DFT results

Formula & Symmetry & Case & Functional & Remark & Result \\
\hline
Y3PdCu2 & P4/mmm, tetragonal & - & DFT (PBEsol) & - & formation energy per atom -0.43 eV atom⁻¹ \\
Fr2AgSbCl6 & Fm-3m & neutral Cl interstitial, 30-atom cell & DD-RSH-CAM & - & theoretical HOMO-LUMO energy gap ΔE_HL 2.219 eV; total spin magnetic moment of the cell 1 μB; maximum local spin moment 0.618 μB \\
Y2Pd5Cu5 & Pmmm & Pt substituting for Pd (next to 4 Cu, 5 Pd and 3 Y), 1 in 10 & HSE06 hybrid DFT & - & density of states within about 0.4 eV of the Fermi energy 0.261 states/eV per atom \\
MoP2 & Cmc21, orthorhombic & molybdenum-site tantalum (Ta_{Mo}), 1/12 substitution & r2SCAN meta-GGA & - & substitution energy E_sub -0.18 eV \\
PbCO2Cl & C2/m, monoclinic & chlorine-site iodine (I_{Cl}), 1/8 substitution & HSE06 hybrid DFT & - & substitution energy E_sub 0.89 eV \\
HfZr2Pd & P4/mmm & Cu substituting for Pd, 1 in 8 & HSE06 hybrid DFT & - & density of states within about 0.4 eV of the Fermi energy 0.769 states/eV per atom \\
(10-10)-oriented YCoGa surface & P-62m, hexagonal & film thickness 11.9 Å & SOGGA & - & work function φ 3.04 eV \\
Pt5AgSi & P4/mmm, tetragonal & - & r2SCAN meta-GGA & - & unit cell dimension a 3.924 Å; cell parameter along the c axis 7.105 Å \\
Ga4BAs5 & I-4 & Se substituting for As (next to 4 Ga), 1 in 15 & AM05 & doubtful: it includes the strain energy of another functional's geometry & substitution energy E_sub 0.56 eV \\
LiRhSe2 & P-3m1, trigonal & neutral argon in an interstitial position (Ar_{i}), 36 atoms per supercell & DFT (PBEsol) & doubtful & 589 nm refractive index 3.539; extinction coefficient κ (λ = 193 nm) 1.683 \\
ordered Ge0.4Si0.6 & I-4m2, tetragonal & neutral native germanium interstitial (Ge_{i}), 50-atom cell, Si-rich growth conditions & DFT (PBEsol) & - & ΔE_f 3.40 eV \\
CaMg5Zn2 & Immm & - & PET-OMat-S (machine-learned potential) & doubtful: it relaxed to a cell whose proportions differ from the given one's by over 8% & formation energy per atom -0.11 eV atom⁻¹ \\
CoPdMnNi & C2/m, monoclinic & - & DFT (PBEsol) & - & cell volume per atom 11.6 A^3/atom \\
(0 1 0)-oriented ordered Cs0.75Na0.25Te surface & Immm, orthorhombic & film thickness 12.9 Å & HSE06 hybrid DFT & - & theoretical band gap 0.77 eV \\
Ru4Co & - & (0001) surface slab, ~11 Å slab cut parallel to {111} of the cubic parent structure, with Cu occupying the outermost Ru sites & DFT-LDA & doubtful & magnetic moment per atom 0.17 μB/atom \\
(0 1 0)-oriented In4HgSe3 surface & Pmn21, orthorhombic & film thickness 8.0 Å & HSE06 hybrid DFT & - & theoretical band gap 0.83 eV \\
KSrRhH6 & F-43m, cubic & - & r2SCAN meta-GGA & - & theoretical band gap 3.36 eV \\
MgFeAlO4 & Imma & N substituting for O (next to 2 Al, 1 Fe and 1 Mg), 1 in 16 & r2SCAN meta-GGA & - & unit cell dimension a 5.783 Å; cell parameter along the b axis 5.827 Å; cell parameter along the c axis 8.220 Å; mean dopant–neighbour distance over the 4 closest atoms 2.017 Å; change in cell volume per atom 0.499 % \\
PdAu14In & Amm2, orthorhombic & neutral gold vacancy (V_{Au}) (site 6 of 7), 32 atoms per supercell & HSE06 hybrid DFT & - & density of states within about 0.4 eV of the Fermi energy 0.224 states/eV per atom \\
Fr2KYBr6 & Fm-3m & (110) surface, 12.4 Å film & SG4 & doubtful: it includes the strain energy of another functional's geometry & E_surf 0.10 J m⁻² \\
Y2IrRh & P4/mmm, tetragonal & - & HSE06 hybrid DFT & - & density of states within about 0.4 eV of the Fermi energy 0.339 states/eV per atom \\
Cr3Si-type Nb3Si & - & silicon-site palladium (Pd_{Si}), 1/8 substitution & HSEsol & - & density of states within about 0.4 eV of the Fermi energy 0.781 states/eV per atom \\
Nb6AlSi2C3 & Cmcm, orthorhombic & - & DFT (PBEsol) & doubtful: the average over energy may be far from the value at the Fermi level itself, and can even change the other way & density of states within about 0.4 eV of the Fermi energy 0.397 states/eV per atom \\
NbRh & P4/mmm, tetragonal & - & optB86b-vdW & - & density of states within about 0.4 eV of the Fermi energy 0.881 states/eV per atom \\
(11-20)-oriented CsHgTlCl6 surface & P312, trigonal & film thickness 3.4 Å & GAM & - & conduction band minimum below the vacuum level 4.16 eV \\
SiS2 & P21/c, monoclinic & silicon-site lead (Pb_{Si}), 1/12 substitution & r2SCAN+D3(BJ) & - & theoretical widest band gap in the vicinity of the Fermi level 1.884 eV; theoretical HOMO-LUMO energy gap ΔE_HL 1.884 eV \\
NaPoSe2 & I41/amd, tetragonal & neutral sodium vacancy (V_{Na}), 32 atoms per supercell & DFT (PBEsol) & - & density of states within about 0.4 eV of the Fermi energy 0.206 states/eV per atom \\
ordered ZnSe0.5Te0.5 & P3m1, trigonal & neutral zinc vacancy (V_{Zn}) (site 4 of 8), 48 atoms per supercell & r2SCAN meta-GGA & doubtful: the moment doesn't fit the electron count, so bands are partly filled on this k-mesh & total spin magnetic moment of the cell 0.964 μB; maximum local spin moment 0.126 μB \\
Ca2Co2SiN & Immm, orthorhombic & - & DFT (PBEsol) & - & cell volume per atom 16.2 A^3/atom \\
Ti3MoNi2 & P4/mmm, tetragonal & neutral antisite titanium on the nickel sublattice (Ti_{Ni}), 24-atom supercell, referenced to the pure elements & DFT (PBEsol) & - & ΔE_f 1.13 eV \\
(1 1 0)-oriented KAt surface & Fm-3m, cubic & film thickness 12.7 Å & HSE06 hybrid DFT & - & theoretical band gap 3.58 eV \\
CaYPt4Sn2 & P-6m2 & - & PET-MAD-S 1.6 (machine-learned potential) & - & formation energy per atom -0.96 eV atom⁻¹ \\